Calculated properties

Compound & Space group & Case & Method & Remark & Result \\
\hline
amorphous Ga-Zn oxide (Ga:Zn = 5:1) & - & Ga atom (bonded to 4 O; 3.15 Å from the defect) at interstitial H (charge +1; as a hydroxyl; nearest metals Ga at 2.3 Å, Ga at 2.4 Å, Ga at 2.7 Å, Ga at 2.9 Å and Ga at 3.1 Å) & r²SCAN & such values missed their lab check; a learned potential made the glass & quadrupole coupling C_Q of ⁷¹Ga 17.4 MHz; field-gradient asymmetry η 0.84 \\
quartz (silicon(IV) oxide) & P3₂21 & defect pair of germanium incorporated on the silicon sublattice and interstitial lithium, in its lowest form at each charge & r²SCAN & not checked against measurements & lowest principal value of the elastic dipole (positive if it expands the crystal) (charge -1, Fermi level at the valence band top) 2.8 eV; middle principal value of the elastic dipole (positive if it expands the crystal) (charge -1, Fermi level at the valence band top) 8.3 eV; highest principal value of the elastic dipole (positive if it expands the crystal) (charge -1, Fermi level at the valence band top) 14.6 eV \\
fluorine-passivated α-Al₂O₃(0001) with 15.3 fluorine atoms per nm² & - & ligand transfer F* + CH3COCl → Cl* + CH3COF, which hands Cl to a top Al atom (originally bonded to 3 O and 3 F), 1.37 nm² cell & ωB97M-V//r²SCAN+rVV10 & not checked against measurements; a surface atom is also pulled from its site & reaction energy (from the separated reactants to the adsorbed products, before desorption) 1.99 eV \\
beta-Si3N4 & P63/m & Pd on Si's site, charge +1, spin 1/2, about Cs symmetry, nucleus: N with 2 Si at 1.75 Å and 1 Pd at 1.98 Å, 1.98 Å from the atom with the most spin & r²SCAN on HSE06 geometries & - & quadrupole coupling eQVzz/h of ¹⁴N 3.76 MHz; net spin on the atom (in its Voronoi cell) 0.142 electrons \\